DFT results

crystal  space group  theory  B/G ratio  longitudinal acoustic velocity [km/s]  transverse sound velocity [km/s]  average acoustic velocity [km/s]  Debye temperature [K]  lower limit of lattice thermal conductivity [W/(m K)]
Cu(O$_2$)F  C222$_1$  r2SCAN+rVV10  2.00  5.15  2.82  3.15  432  1.3
Li$_6$B$_4$O$_9$  P2$_1$/c  r2SCAN  2.19  6.63  3.53  3.95  560  1.7